r2SCAN ΔSCF on r2SCAN+rVV10 geometries run on (101)-oriented α-cristobalite SiO2 with a single-silanol surface concentration of 4.9 × 10¹⁴ cm⁻², O atom (in C10H10LaO3; bonded to O and C; one of 2 alike) of the adsorbed product of the step O-La(C5H5)2* + O3 → O-La(C5H5)(C5H5O3)* (earlier: LaCp3 binds at O-H and loses Cp as CpH), coverage 0.61 per nm² (remark: its lab check passed, but had no case like this; the product may have lower forms) finished: initial-state contribution to the O 1s core-level shift relative to the substrate peak = 1.10 eV